First-principles data

TaSiAs (P4/nmm), Ge-on-Si substitution, 1/8 substitution; GGA-PBEsol; average DOS within approximately ±0.4 eV of the Fermi level 0.243 states/eV per atom
Pt (Fm-3m), neutral H interstitial, 27-atom cell; DFT-LDA (remark: doubtful); average DOS within approximately ±0.4 eV of the Fermi level 1.440 states/eV per atom
TiNbB$_2$ (Amm2), neutral H interstitial, 28-atom host supercell; rev-vdW-DF2 (remark: doubtful: the average over energy may be far from the value at the Fermi level itself, and can even change the other way); average DOS within approximately ±0.4 eV of the Fermi level 0.376 states/eV per atom
WRuSi (P-62m); GGA-PBE; average DOS within approximately ±0.4 eV of the Fermi level 0.866 states/eV per atom
Cu2Al3 (P-3m1), Pt substituting for Cu, 1 in 12; rVV10; average DOS within approximately ±0.4 eV of the Fermi level 0.269 states/eV per atom
RuPtCu₂Al₈ (No. 21), neutral Pt-on-Cu antisite (next to 8 Al and 2 Ru), cell size N_atoms = 36; GGA-PBEsol; average DOS within approximately ±0.4 eV of the Fermi level 0.414 states/eV per atom
ordered SnAs$_{0.75}$P$_{0.25}$ (Pm-3m); DFT-LDA; average DOS within approximately ±0.4 eV of the Fermi level 0.341 states/eV per atom
PbSi$_4$Ge$_5$ (I-4m2); GFN1-xTB (tight binding); average DOS within approximately ±0.4 eV of the Fermi level 0.111 states/eV per atom